* wurtzite magnesium selenide, neutral Mg self-interstitial (Mg_i), 36-atom supercell: HSE06 computed largest gap near EF 2.509 eV, computed highest occupied to lowest unoccupied eigenvalue gap 1.049 eV [measured: undoped MgSe (zincblende, F-43m): band gap = 4.0 eV]
* HfTiSe2Te2 in P2/m, sheet, 1 layer: r²SCAN+rVV10 D(E) averaged from about 0.2 eV below to about 0.2 eV above EF 0.243 states/eV per atom
* WMoGe2Si2 in Amm2, #38: PBE atomic volume 14.5 A^3/atom
* Hf2ZrTi2S10 in C2, #5, two-dimensional structure, 2 ML: PBE+D3(BJ) (remark: doubtful) effective mass of electrons 0.51 m_e